Calculations on a potassium difluorophosphate(210) slab in Pnma (F-terminated, with OF beneath) with r2SCAN yield an outer atoms move out from slab middle (F) of 0.67 Å.